DFT results

Calculations on the (111) surface of BaSr (space group Fd-3m) (11.0 Å film) with HSE (remark: doubtful: it includes the strain energy of another functional's geometry) yield a surface energy per unit area of 0.4 J m⁻².